Simulation summary

Formula  System  Functional  Remark  ⁶⁹Ga isotropic hyperfine coupling [MHz]  Axial hyperfine coupling constant b of ⁶⁹Ga (with A∥ = a + 2b) [MHz]
monoclinic gallium sesquioxide  nitrogen replacing oxygen, charge 0, spin 1/2, on the O site with 3 Ga at a mean 1.87 Å, about Cs symmetry, nucleus: Ga with 6 O at 1.94 to 2.09 Å, 3.47 Å from the atom with the most spin  PBEsol on HSE06 geometries  the isotropic part lacks core polarization  -6.81  0.34